DFT results

We ran HISS on hydrogen interstitial (H_i) in a-InGaZnO$_{4}$ quenched at a rate of 270 K/ps (168-atom sample no. 6) (remark: a learned potential made the glass; not checked against measurements) and found that its transition level below conduction band (+1/-1, between each charge's most stable site, counting only the hydride at -1) is -0.71 eV and its transition level below conduction band (+1/-1, between each charge's most stable site) is -0.17 eV.